Cu₂CdIn₂Se₅ in No. 8
functional: MACE-MPA-0+D3(BJ) (machine-learned potential)
bulk modulus B0: 57 GPa

Pd₃Cu₂Ge in No. 65
functional: DFT (r2SCAN)
E_f: -0.3 eV atom⁻¹